* silver chromium disulfide (AgCrS2) in R3m, No. 160, +1% equibiaxial strain in (0001): PET-OMat-S (machine-learned potential) lowest optical phonon frequency at Γ (imaginary shown as negative) 28.06 cm-1
* In5GaSb6 in C2/m: PET-OMat-S (machine-learned potential) lowest optical phonon frequency at Γ (imaginary shown as negative) -33.80 cm-1
* rock-salt InN in Fm-3m, +1.6% uniaxial strain along [001]: GFN1-xTB (tight binding) lowest optical phonon frequency at Γ (imaginary shown as negative) 217.3 cm-1
* CuZn5O6 in P3m1: SevenNet-l3i5 (machine-learned potential) lowest optical phonon frequency at Γ (imaginary shown as negative) 39.63 cm-1